Computed values

DFT-PBE predicts that As2AlB3N6 in P3m1 (pressure: 2 GPa) has a density of states within about 0.4 eV of the Fermi level of 0.175 states/eV per atom. DFT-PBE gives TiW2NbCo8 in P3m1 a density of states within about 0.4 eV of the Fermi level of 1.488 states/eV per atom, a spin polarisation near the Fermi level of -1.60 % and a largest spin moment on one atom of 0.176 μB. revTPSS gives TiV3Co4Si4 in Pm a density of states within about 0.4 eV of the Fermi level of 0.713 states/eV per atom. revTPSS gives ordered Mo0.75W0.25Si2 in Immm ((010) biaxial strain, ε = +1.5%) a density of states within about 0.4 eV of the Fermi level of 0.110 states/eV per atom. vdW-DF gives Ag2V3S6Te in P-62m a density of states within about 0.4 eV of the Fermi level of 0.463 states/eV per atom. DFT-PBEsol gives Co3NiSi8 in Pm-3m a density of states within about 0.4 eV of the Fermi level of 0.303 states/eV per atom. DFT-PBE gives Au2HgPb in P-6m2 (at 0.5 GPa) a density of states within about 0.4 eV of the Fermi level of 0.356 states/eV per atom. DFT-PBE predicts that Mg2Cu in P6_222 has a density of states within about 0.4 eV of the Fermi level of 0.320 states/eV per atom.